OH-covered (0001) face of α-Al2O3 bearing 15.3 bridging OH groups per square nanometre, ordered monolayer of the aminosilane C15H33NSi (O-H* + R-SiMe2(NMe2) → O-SiMe2R* + HNMe2, R = undec-10-enyl)
functional: BEEF-vdW on rev-vdW-DF2 geometries
remark: this kind of calculation missed its lab check
packing density with the lowest energy per molecule (out of 2.04, 2.56 and 3.41): 2.56 molecules/nm²

clean MgO(100) surface, ordered monolayer of the phosphonic acid C6H7O3P (R-PO(OH)2 → RPO3H* + H*, R = phenyl, H* on a surface anion)
functional: r2SCAN+rVV10 on rev-vdW-DF2 geometries
remark: this kind of calculation missed its lab check; at one density or more, protons moved, so the layer isn't quite the equation's product; at one density or more, the molecules pull a cation off the surface, and may etch it
packing density with the lowest energy per molecule (out of 3.25, 3.79 and 4.55): 4.55 molecules/nm²

bare (001)-oriented monoclinic ZrO2 surface, ordered monolayer of the thiol C4H10S (R-SH → RS* + H*, R = butyl, H* on a surface anion)
functional: rev-vdW-DF2
remark: this kind of calculation missed its lab check
packing density with the lowest energy per molecule (out of 2.48 and 3.73): 2.48 molecules/nm²

clean RuAl(110) surface, ordered monolayer of the phosphonic acid C6H2F5O3P (R-PO(OH)2 → RPO3H* + ½ H2, R = pentafluorophenyl)
functional: r2SCAN+rVV10 on rev-vdW-DF2 geometries
remark: this kind of calculation missed its lab check; r2SCAN+rVV10's magnetism here may be an artefact
packing density with the lowest energy per molecule (out of 2.66, 3.19 and 3.99): 3.99 molecules/nm²

bare tetragonal W2N(001), of the β-Mo2N type, ordered monolayer of the carboxylic acid C9H18O2 (R-COOH → RCOO* + ½ H2, R = octyl)
functional: optB88-vdW on rev-vdW-DF2 geometries
remark: this kind of calculation missed its lab check
packing density with the lowest energy per molecule (out of 3.64 and 5.46): 5.46 molecules/nm²

adsorbate-free β-phase Ga2O3(010), ordered monolayer of the carboxylic acid C19H38O2 (R-COOH → RCOO* + H*, R = octadecyl, H* on a surface anion)
functional: optB88-vdW on rev-vdW-DF2 geometries
remark: this kind of calculation missed its lab check
packing density with the lowest energy per molecule (out of 1.46, 2.91 and 4.37): 1.46 molecules/nm²

bare tetragonal SrTiO3(001), TiO2-ended, ordered monolayer of the thiol C6H6S (R-SH → RS* + H*, R = phenyl, H* on a surface anion)
functional: rev-vdW-DF2
remark: this kind of calculation missed its lab check; at one density or more, not every molecule is bonded to the surface; at one density or more, protons moved, so the layer isn't quite the equation's product
packing density with the lowest energy per molecule (out of 2.2, 3.3 and 4.95): 2.20 molecules/nm²

bare WC(0001), ending in W, ordered monolayer of the carboxylic acid C5H10O2 (R-COOH → RCOO* + ½ H2, R = butyl)
functional: BEEF-vdW on rev-vdW-DF2 geometries
remark: this kind of calculation missed its lab check; at one density or more, a carboxylate has bent over, and binds through its carbon too
packing density with the lowest energy per molecule (out of 3.9, 4.55 and 5.47): 5.47 molecules/nm²

bare CoSi2(111), ending in a Si-Co-Si trilayer, ordered monolayer of the amine C6H7N (R-NH2 → RNH2*, R = phenyl)
functional: r2SCAN+rVV10 on rev-vdW-DF2 geometries
remark: this kind of calculation missed its lab check; at one density or more, not every molecule is bonded to the surface
packing density with the lowest energy per molecule (out of 3.28 and 4.1): 3.28 molecules/nm²

clean gold (111) surface, ordered monolayer of the carboxylic acid C12H24O2 (R-COOH → RCOO* + ½ H2, R = undecyl)
functional: rev-vdW-DF2
remark: this kind of calculation missed its lab check; without the herringbone reconstruction
packing density with the lowest energy per molecule (out of 3.92, 4.58 and 5.49): 5.49 molecules/nm²

clean NiAl(110) surface, ordered monolayer of the carboxylic acid C11H5F17O2 (R-COOH → RCOO* + ½ H2, R = 1H,1H,2H,2H-perfluorodecyl)
functional: r2SCAN+rVV10 on rev-vdW-DF2 geometries
remark: this kind of calculation missed its lab check
packing density with the lowest energy per molecule (out of 2.47, 2.89 and 3.46): 2.89 molecules/nm²

bare Ag(111), ordered monolayer of the phosphonic acid C8H19O3P (R-PO(OH)2 → RPO3* + H2, R = octyl)
functional: rev-vdW-DF2
remark: this kind of calculation missed its lab check
packing density with the lowest energy per molecule (out of 3.47, 3.97 and 4.63): 3.47 molecules/nm²